H-covered Si(111), reaction GaCl3(g) + H* → GaCl2* + HCl(g) (exchange with a surface group; the two bonds swap partners) at a surface Si atom, 1.15 nm² cell by transition-state theory on r2SCAN+rVV10 (remark: not checked against measurements) → decadic logarithm of the rate per available site in 1/s, from the gas phase over the barrier, at 1 Torr and 400 °C -3.5, decadic logarithm of the rate per available site in 1/s, from the gas phase over the barrier, at 1 Torr and 600 °C -2.1, decadic logarithm of the rate per available site in 1/s, from the gas phase over the barrier, at 1 Torr and 800 °C -1.2, decadic logarithm of the rate per available site in 1/s, from the gas phase over the barrier, at 1 Torr and 1000 °C -0.6, log10(k/s⁻¹) from the adsorbed state at 400 °C 3.5, log10(k/s⁻¹) from the adsorbed state at 600 °C 5.7
In-doped wurtzite GaN with In on 16.7% of cation sites, (0001) epitaxial film, -2% biaxial strain, alloy modeled by one Ga40In8N48 SQS by GGA-PBEsol (remark: the same calculation in HSE06 missed its lab check) → calculated electronic band gap (counting any defect levels) 1.4 eV
Cl-covered Ru(0001) at a coverage of 15.9 Cl atoms/nm², starting from the clean surface, removal of one surface atom as RuCl4(g), simulation cell with a 0.76 nm² cross-section parallel to the surface by RPBE//r2SCAN+rVV10 (remark: not checked against measurements; a rebuilt layer, which a real surface needn't reach; an upper bound) → lowest removal energy found among the sites, with any ligands supplied by the surface -0.46 eV
amorphous mixed oxide of indium, gallium and zinc in the atomic proportions 5:1:3, O atom (bonded to 3 In and 1 Zn; 2.64 Å from the defect) at an O vacancy holding two H (charge +2; as one H on metal and a hydroxyl; the missing O was bonded to 3 In and 1 Ga; nearest metals Ga at 1.8 Å, In at 2.3 Å, In at 2.3 Å, In at 2.3 Å and In at 3.5 Å) by r²SCAN (remark: not checked against measurements; a learned potential made the glass; without the cell's charged background, about 0.2 eV higher per unit of positive charge; with the core hole its sign may differ) → initial-state O 1s core-level shift (CLS) from the mean O binding energy in the defect-free film 0.25 eV, O 1s BE shift (initial state only, same atom, defective minus pristine) 0.32 eV
3C-SiC in F-43m, vacancy of C next to a vacancy of Si, 3C polytype, charge -1, spin 1/2, about Cs symmetry, nucleus: Si with 4 C at 1.88 to 1.89 Å, 4.62 Å from the atom with the most spin by PBEsol on HSE06 geometries (remark: the isotropic part lacks core polarization) → isotropic part of the ²⁹Si hyperfine tensor -4.75 MHz, ²⁹Si anisotropic HFCC A_aniso (A∥ = A_iso + 2A_aniso) -0.86 MHz
HF2⁻-mediated Si–N bond breaking in the Si(NH2)(OH)2-N(SiH3)2 cluster model of silicon nitride in water, 3 additional explicit water molecules, 1 M etchant, associative mechanism by ωB97M-V/SMD//B3LYP-D4 (remark: this method missed its lab check; the change with temperature is unreliable; probably overstates the barrier, as another protonated group would leave first; ωB97M-V's Si-N barriers are far below those from measured etch rates) → activation free energy at 80 °C (largest rise from the reactants or any earlier minimum) 63.0 kJ mol⁻¹, log10 of the pseudo-first-order Eyring rate constant per bond in s⁻¹ at 80 °C and 1 mol/L etchant 3.6
amorphous InGaZnO4 (cooled at 3 K/ps), Ga atom (with a share of the trapped electrons; neighbours O at 1.89, 1.91 and 1.95 Å; nearest metal Ga at 2.57 Å; 1.49 Å from the defect) at an O vacancy (charge 0; the missing O was bonded to 1 In and 2 Ga; nearest metals Ga at 1.5 Å, Ga at 1.7 Å, In at 2.4 Å, In at 3.2 Å and Ga at 3.6 Å) by r²SCAN (remark: not checked against measurements; a learned potential made the glass; with the core hole its sign may differ) → initial-state Ga 1s core-level shift (CLS) from the mean Ga binding energy in the defect-free film 0.58 eV, Ga 1s BE shift (initial state only, same atom, defective minus pristine) 0.17 eV
(101) surface of α-cristobalite SiO2 with a single-silanol density of 4.9 nm⁻², C atom (bonded to 2 H, C and Al; one of 3 alike) of intact adsorbed AlEt3, surface coverage 0.61 nm⁻² by r2SCAN ΔSCF on r2SCAN+rVV10 geometries (remark: not checked against measurements) → C 1s chemical shift referenced to C attached to 2 H, C and Al in triethylaluminum (TEA) vapor -0.90 eV, initial-state part of the C 1s shift (relative to C bonded to 2 H, C and Al in gaseous AlEt3) -0.38 eV, final-state (screening) part of the C 1s shift (relative to C bonded to 2 H, C and Al in gaseous AlEt3) -0.52 eV
CoSi2(111) (Si/Co/Si top trilayer, no adsorbates), etch step HF(g) → F (on 1 Si) + H (on 1 Co and 1 Si) (HF breaking its H-F bond), simulation cell with a 1.10 nm² cross-section parallel to the surface by RPBE//r2SCAN+rVV10 (remark: not checked against measurements) → activation energy from the adsorbed state 0.54 eV, transition-state energy relative to the separated reactants 0.45 eV, activation energy of the reverse reaction 1.64 eV
amorphous ternary oxide containing gallium and zinc in a mole ratio of 5 to 1, O atom (bonded to 3 Ga; 2.79 Å from the defect) at an O vacancy holding one H (charge +1; as H on metal; the missing O was bonded to 3 Ga; nearest metals Ga at 1.7 Å, Ga at 1.8 Å, Ga at 2.2 Å, Ga at 3.5 Å and Ga at 3.5 Å) by LAK on r2SCAN geometries (remark: such values missed their lab check; a learned potential made the glass) → ¹⁷O C_Q 4.49 MHz
F-covered Mo(110) (8.0 F atoms per nm² on the terrace), etch step *MoOF2 + *F → MoOF3(g) (the Mo is an adatom, and takes F from the terrace), simulation cell with a 1.12 nm² cross-section parallel to the surface by RPBE//r2SCAN+rVV10 (remark: not checked against measurements; a structure isn't fully relaxed) → activation energy from the initial state 0.54 eV, Ea,rev (from the adsorbed products) 0.17 eV
monoclinic HfO2 in P21/c, Ni on Hf's site, net spin 1 μB at charge +1 and 2 μB at charge 0 by DD-r2SCAN (remark: the same atoms are lower as another defect; the spin is unsure) → configuration-coordinate difference ΔQ between the q = +1 and q = 0 equilibrium geometries 2.20 amu^½ Å, largest single-atom relaxation between charge states +1 and 0 0.25 angstrom
Al7Ag2Ca3 in R-3m, DFT-r2SCAN optimised crystal structure by HSE06 + Boltzmann transport with a constant relaxation time (remark: the same calculation in r2SCAN missed its lab check on Hall coefficients for a constant mean free path; the mean Hall coefficient's sign depends on the scattering that is assumed) → low-field ordinary Hall constant at 295 K for a field applied along the a direction (positive if hole-like) -0.871 ×10⁻¹⁰ m³/C, 295 K low-field ordinary Hall coefficient (B along c, electrons negative, holes positive) 1.78 ×10⁻¹⁰ m³/C, ordinary Hall effect (OHE) coefficient averaged over orientations at 295 K (weak field, negative for electrons) 0.012 ×10⁻¹⁰ m³/C
gaseous TiEtCl, name: chloro(ethyl)titanium by CCSD(T)//ωB97X-D3(BJ) (remark: not checked against measurements; a ground state's spin is unsure) → AEA with rearrangement upon electron attachment 0.66 eV, vertical photodetachment energy of the anion in its rearranged form 0.90 eV
bond cleavage in gaseous HfF4(C2H4)⁻ yielding HfF3(C2H4)⁻ and a neutral F atom by ωB97M-V//ωB97X-D3(BJ) (remark: not checked against measurements) → 0 K dissociation energy 5.39 eV
elementary step AlH(CH3)2Cl* + TiCl3* → Al(CH3)2Cl* + TiHCl3* on the Al-terminated (110) surface of γ-TiAl by r2SCAN+rVV10//rev-vdW-DF2 (remark: this method puts whole depositions too far uphill; a bond is so stretched that an adsorbate may be little more than its pieces; the energy of spin polarization is rev-vdW-DF2's; the slab's lower magnetic state isn't used) → energy change of the surface reaction, each species adsorbed on its own -0.46 eV
ScAl3 in Pm-3m, isolated [110] nanowire with a diameter of 1.16 nm, made, 36-atom Al27Sc9 repeat unit by r²SCAN → electronic density of states at the Fermi energy, N(EF) 0.602 states/(eV atom)
polar orthorhombic (Pca21) Hf0.5Zr0.5O2 with La on 6.25% of the cation sites and compensating vacancies on 1.56% of the O sites, stress-free, one quasi-random Hf15Zr15La2O63 cell by GGA-PBEsol (remark: not checked against measurements) → unit-cell edge length a 5.271 angstrom, b 5.060 angstrom, c-axis length 5.101 angstrom
gas-phase reaction CoCp(CO)(CNMe) → CoCp(CO) + CNMe, CNMe: methyl isocyanide by a collision-limit estimate on ωB97M-V//PBE0-D3(BJ) (remark: not checked against measurements; unsure, as CCSD(T) disagrees) → maximum possible log10 k∞ at 200 °C, k∞ in s⁻¹ 5.6, maximum possible log10 k∞ at 300 °C, k∞ in s⁻¹ 7.8, maximum possible log10 k∞ at 400 °C, k∞ in s⁻¹ 9.3
the gas-phase reaction SbH2(NEtMe) → SbH + HNEtMe by ωB97M-V//PBE0-D3(BJ) (remark: not checked against measurements; the products need a change of spin) → one-step activation enthalpy at 298 K 168.9 kJ mol⁻¹, activation Gibbs energy ΔG‡ at 298 K and 1 bar for a single step 169 kJ mol⁻¹, activation Gibbs energy ΔG‡ at 500 K and 1 bar for a single step 170 kJ mol⁻¹, activation Gibbs energy ΔG‡ at 700 K and 1 bar for a single step 170 kJ mol⁻¹
Hf substituting for one Ir atom at a depth of 3.5 Å in Si-terminated IrSi(011), b < a < c setting by r2SCAN+rVV10 on rescaled rev-vdW-DF2 geometries (remark: the same calculation in rev-vdW-DF2 missed its lab check on pure metals; a whole plane shifted sideways, so it may depend on the slab's size) → Hf_Ir defect formation energy with chemical potentials from solid Hf and solid Ir 0.05 eV
the reaction AlHCl* → AlCl* + H* on Co(0001) by RPBE//rev-vdW-DF2 (remark: the saddle is mainly another motion than the bond's breaking) → activation barrier relative to the adsorbed reactant 0.02 eV
Sr3Li2 in P4_2/mnm, DFT-r2SCAN optimised crystal structure by HSE06 (remark: the structure isn't fully relaxed) → ρ₀λ product along a (constant mean free path approximation) 32.7 ×10⁻¹⁶ Ω m², c-axis ρ₀λ figure of merit in the constant-mean-free-path approximation 29.7 ×10⁻¹⁶ Ω m², ρ0λ from the directionally averaged conductivity in the constant-mean-free-path approximation 31.6 ×10⁻¹⁶ Ω m²
hydroxylated monoclinic ZrO2(-111), with 4.5 bridging OH per nm², MoCl5 adsorbed on a full inhibitor layer of acetylacetone (enol) (bound by Hacac + OH* → C5H7O2* + H2O; 3.0 per nm²), less one molecule per cell,, 1.33 nm² cell, gas at 10 Pa by transition-state theory on rev-vdW-DF2//r2SCAN+rVV10 (remark: not checked against measurements; the reference layer relaxed to a lower form; with estimated vibrations) → log10 θeq of the intact molecule at 400 °C, neglecting reactions -8.6